* zinc-blende InP, copper interstitial defect (Cuᵢ), defect charge of +1: GGA-PBEsol (remark: rough, as an atom is too loosely held to be harmonic) Cu–P bond-stretching force constant (3 nearest P neighbours) 2.2 eV/Å², Cu–In bond-stretching force constant (3 nearest In neighbours) 1.8 eV/Å², spring constant along the line from copper to the 4th closest phosphorus atom -0.4 eV/Å², bond-stretching force constant k between Cu and its 4th through 6th closest In atoms 0.4 eV/Å²